Calculated properties

first-order saddle point along the gas-phase abstraction path from AlF3 + CH3 to AlF2 + CH3F, doublet reaction channel; ωB97X-D3(BJ); imaginary frequency ν‡ (absolute value): 838 cm⁻¹; r(Al–C) for the extra bond linking the two reactants: 2.69 Å; MBO of the extra Al–C bond between the two reactants: 0.45; Σq_Hirshfeld (atoms of reactant 1): -0.25 e; net spin population on the first reactant fragment: 0.71
the transition state of the gas-phase abstraction Zn(CH3)2 + H → Zn(CH2)(CH3) + H2, doublet path; ωB97X-D3(BJ); imaginary frequency ν‡ (absolute value): 1384 cm⁻¹; Σq_Hirshfeld (atoms of reactant 1): 0.04 e; net spin population on the first reactant fragment: 0.59
the transition state of the gas-phase silylation WH2Cp2 + Si2H6 → WH(SiH3)Cp2 + SiH4, singlet path; ωB97X-D3(BJ); imaginary frequency ν‡ (absolute value): 222 cm⁻¹; r(H–Si) for the extra bond linking the two reactants: 1.79 Å; MBO of the extra H–Si bond between the two reactants: 0.23; Σq_Hirshfeld (atoms of reactant 1): 0.55 e
transition state of the gas-phase protolysis Ru(dmpd)2 + HCOOH → Ru(HCOO)(dmpd) + Hdmpd, singlet path; Hdmpd: 2,4-dimethyl-1,3-pentadiene, dmpd: 2,4-dimethylpentadienyl; ωB97X-D3(BJ); imaginary frequency ν‡ (absolute value): 1279 cm⁻¹; r(Ru–H) for the extra bond linking the two reactants: 2.14 Å; MBO of the extra Ru–H bond between the two reactants: 0.14; Σq_Hirshfeld (atoms of reactant 1): 0.09 e
transition state of the gas-phase ligand metathesis of RhCl(CO)2 with AlH(CH3)2 yielding RhH(CO)2 and Al(CH3)2Cl, singlet pathway, elementary step 2 of 2; ωB97X-D3(BJ); imaginary frequency ν‡ (absolute value): 93 cm⁻¹; r(Rh–Al) for the extra bond linking the two reactants: 2.50 Å; MBO of the extra Rh–Al bond between the two reactants: 0.30; r(Rh–C) for the extra bond linking the two reactants: 2.59 Å; MBO of the extra Rh–C bond between the two reactants: 0.21; Σq_Hirshfeld (atoms of reactant 1): -0.02 e
transition state of the gas-phase protolysis Cu(iPr-amd) + CH3OH → Cu(CH3O) + HiPr-amd, singlet path; HiPr-amd: N,N'-diisopropylacetamidine, iPr-amd: N,N'-diisopropylacetamidinate; ωB97X-D3(BJ); imaginary frequency ν‡ (absolute value): 538 cm⁻¹; Σq_Hirshfeld (atoms of reactant 1): 0.11 e
transition state of the gas-phase ligand metathesis of AlF3 with SiH2Cl2 yielding AlHF2 and SiHCl2F, singlet reaction channel; ωB97X-D3(BJ); imaginary frequency ν‡ (absolute value): 82 cm⁻¹; r(Al–Si) for the extra bond linking the two reactants: 2.71 Å; MBO of the extra Al–Si bond between the two reactants: 0.19; Σq_Hirshfeld (atoms of reactant 1): -0.05 e
transition state of the gas-phase ligand exchange MoCp(CO)2(NO) + AlH3 → MoH(CO)2(NO) + AlH2Cp, singlet pathway, elementary step 1 of 2; ωB97X-D3(BJ); imaginary frequency ν‡ (absolute value): 211 cm⁻¹; r(Mo–Al) for the extra bond linking the two reactants: 3.15 Å; MBO of the extra Mo–Al bond between the two reactants: 0.13; Σq_Hirshfeld (atoms of reactant 1): 0.21 e
the transition state of the gas-phase protolysis InCl3 + HI → InCl2I + HCl, singlet path; ωB97X-D3(BJ); imaginary frequency ν‡ (absolute value): 540 cm⁻¹; Σq_Hirshfeld (atoms of reactant 1): -0.13 e
first-order saddle point along the gas-phase abstraction path from SiHCl3 + CH3 to SiHCl2 + CH3Cl, doublet reaction channel; ωB97X-D3(BJ); imaginary frequency ν‡ (absolute value): 423 cm⁻¹; Σq_Hirshfeld (atoms of reactant 1): -0.08 e; net spin population on the first reactant fragment: 0.67
transition state of the gas-phase ligand exchange Rh(acac)(cod) + BH3 → RhH(cod) + BH2OC(CH3)(CHC(CH3)(O)), singlet path, step 2 of 2; acac: acetylacetonate, cod: 1,5-cyclooctadiene; ωB97X-D3(BJ); imaginary frequency ν‡ (absolute value): 75 cm⁻¹; r(Rh–B) for the extra bond linking the two reactants: 2.18 Å; MBO of the extra Rh–B bond between the two reactants: 0.33; r(Rh–H) for the extra bond linking the two reactants: 2.18 Å; MBO of the extra Rh–H bond between the two reactants: 0.13; Σq_Hirshfeld (atoms of reactant 1): 0.22 e
the transition state of the gas-phase reaction HF + Si(OCH3)(OSiH3)3 → Si(OH)(OSiH3)3 + CH3F, singlet path; second reactant: a molecular model of a methoxy group; surface modeled: silica; ωB97X-D3(BJ); imaginary frequency ν‡ (absolute value): 809 cm⁻¹; Σq_Hirshfeld (atoms of reactant 1): -0.16 e
transition state of the gas-phase reaction CoCp(CO) + HOSiH2OSiH2OH → CoH(OSiH2OSiH2OH)Cp(CO), singlet path; second reactant: a molecular model of a pair of neighbouring silanols; surface modeled: silica; ωB97X-D3(BJ); imaginary frequency ν‡ (absolute value): 1201 cm⁻¹; Σq_Hirshfeld (atoms of reactant 1): 0.21 e
transition state of the gas-phase reaction MoOCl4 + Si(OH)(CH3)(OSiH3)2 → MoO(OSi(CH3)(OSiH3)2)Cl3 + HCl, singlet path; second reactant: a molecular model of a silanol beside a methyl; surface modeled: a low-k organosilicate; ωB97X-D3(BJ); imaginary frequency ν‡ (absolute value): 880 cm⁻¹; Σq_Hirshfeld (atoms of reactant 1): 0.04 e
the transition state of the gas-phase ligand exchange PtCl2(CO)2 + AlI3 → PtClI(CO)2 + AlClI2, singlet path; ωB97X-D3(BJ); imaginary frequency ν‡ (absolute value): 69 cm⁻¹; Σq_Hirshfeld (atoms of reactant 1): 0.23 e
the transition state of the gas-phase addition MoOCl3 + NH3 → Mo(NH2)(OH)Cl3, doublet path; ωB97X-D3(BJ); imaginary frequency ν‡ (absolute value): 1469 cm⁻¹; r(Mo–H) for the extra bond linking the two reactants: 1.98 Å; MBO of the extra Mo–H bond between the two reactants: 0.12; Σq_Hirshfeld (atoms of reactant 1): -0.03 e; net spin population on the first reactant fragment: 0.98